Computed values

Formula & Space group & Case & Functional & Remark & Result \\
\hline
HgP2 & P4_32_12, #96 & S_P center, on the 8b lattice site at 0.02, 0.02, 0.63 & r2SCAN with HSE06 band edges & - & emission bandwidth at 300 K for hole capture by a center of charge -1 0.38 eV \\
cubic Sc2O3 & Ia-3 & Mn on Sc's site, site 24d at 0.29 0 0.25 & r2SCAN with HSE06 band edges & - & emission bandwidth at 300 K for hole capture by a center of charge -1 0.70 eV \\
Mg3Se2Te & Cc, #9 & V_Te center & r2SCAN+rVV10 with HSE06 band edges & further charges may be stable & emission bandwidth at 300 K for hole capture by a center of charge 0 0.57 eV \\
Li5O4Tl & P4_2/nmc, #137 & V_Li center, Wyckoff 4d, x = 0.25, y = 0.25, z = 0.15 & r2SCAN with HSE06 band edges & further charges may be stable & free-to-bound emission linewidth at 300 K (electron capture in charge state 0) 0.68 eV \\
ZrSi2O6 & C2/c & F on O's site, site 8f at 0.14 0.26 0.21 & r2SCAN with HSE06 band edges & further charges may be stable & emission bandwidth at 300 K for hole capture by a center of charge 0 0.74 eV \\
LaSb3Te6 & P2_1/m, #11 & Te_Sb center, 2e Wyckoff site, (x, y, z) = (0.95, 0.25, 0.69) & r2SCAN+rVV10 with HSE06 band edges & - & emission bandwidth at 300 K for hole capture by a center of charge 0 0.24 eV \\
Ba2LaTaO6 & P21/c & K on Ba's site & r2SCAN with HSE06 band edges & - & free-to-bound emission linewidth at 300 K (electron capture in charge state 0) 0.73 eV \\
PaRbS3 & Pm-3m, #221 & W_Pa center & r2SCAN+rVV10 with HSE06 band edges & - & emission bandwidth at 300 K for hole capture by a center of charge -2 0.28 eV \\
FO3ScTe & Pnna, #52 & F_O center, 8e Wyckoff site, (x, y, z) = (0.06, 0.55, 0.59) & r2SCAN with HSE06 band edges & - & emission bandwidth at 300 K for hole capture by a center of charge 0 0.79 eV \\
strontium nitride fluoride & Fd-3m, #227 & S_F center & r2SCAN with HSE06 band edges & further charges may be stable & free-to-bound emission linewidth at 300 K (electron capture in charge state 0) 0.47 eV \\
wurtz-stannite CdCu2S4Si & - & Ni_Cu center & r2SCAN with HSE06 band edges & - & free-to-bound emission linewidth at 300 K (electron capture in charge state +1) 0.23 eV \\
ScIn(BO3)2 & R-3 & Sc vacancy & r2SCAN with HSE06 band edges & - & free-to-bound emission linewidth at 300 K (electron capture in charge state -2) 0.82 eV \\
CdGa4P4S & R3m, #160 & Co_Ga center, 3a position with (x, y, z) = (0, 0, 0.2) & r2SCAN with HSE06 band edges & further charges may be stable & emission bandwidth at 300 K for hole capture by a center of charge -2 0.26 eV \\
CaMg3N4Si & I4_1/a, #88 & V_Mg center, crystallographic site 16f, atomic coordinates (0.02, 0.09, 0.06) & r2SCAN with HSE06 band edges & further charges may be stable & free-to-bound emission linewidth at 300 K (electron capture in charge state -1) 0.54 eV \\
spinel magnesium orthogermanate & - & Al_Ge center & r2SCAN with HSE06 band edges & further charges may be stable & free-to-bound emission linewidth at 300 K (electron capture in charge state 0) 0.75 eV \\
Ta3SBr7 & Cm & Se on Br's site, site 4b at 0.18 0.25 0.27 & r2SCAN+rVV10 with HSE06 band edges & - & emission bandwidth at 300 K for hole capture by a center of charge -1 0.25 eV \\
octalithium plumbate & R-3, #148 & Pb_Li center, 6c site (0, 0, 0.35) & r2SCAN with HSE06 band edges & further charges may be stable & free-to-bound emission linewidth at 300 K (electron capture in charge state +2) 0.63 eV \\
AsGe2P3Zn2 & C2, #5 & V_P center, on the 2b lattice site at 0, 0.76, 0.5 & r2SCAN with HSE06 band edges & further charges may be stable & free-to-bound emission linewidth at 300 K (electron capture in charge state 0) 0.24 eV \\
N3Sr2Ta & C2/c, #15 & V_N center, crystallographic site 8f, atomic coordinates (0.17, 0.34, 0.37) & r2SCAN with HSE06 band edges & further charges may be stable & free-to-bound emission linewidth at 300 K (electron capture in charge state +2) 0.42 eV \\
antifluorite diberyllium carbide & - & V_C center & r2SCAN with HSE06 band edges & further charges may be stable & emission bandwidth at 300 K for hole capture by a center of charge +1 0.48 eV \\
ClGaTe & Pnnm, #58 & Ga_Te center & r2SCAN+rVV10 with HSE06 band edges & further charges may be stable; From another starting structure this defect rearranged the whole cell, so a lower form exists, its energies are upper limits, and its levels may be wrong & emission bandwidth at 300 K for hole capture by a center of charge 0 0.52 eV \\
In2Se3 & Imm2 & Cr on In's site & r2SCAN+rVV10 with HSE06 band edges & - & emission bandwidth at 300 K for hole capture by a center of charge -1 0.24 eV \\
Ga4O9Sr3 & P-1, #2 & Mg_Ga center, 2i Wyckoff site with reduced coordinates (0.39, 0.17, 0.8) & DFT-HSE06 & further charges may be stable & free-to-bound emission linewidth at 300 K (electron capture in charge state 0) 0.70 eV \\
garnet-type Ca3O12Te2Zn3 & - & Ca_Zn center & r2SCAN with HSE06 band edges & - & free-to-bound emission linewidth at 300 K (electron capture in charge state +1) 0.67 eV \\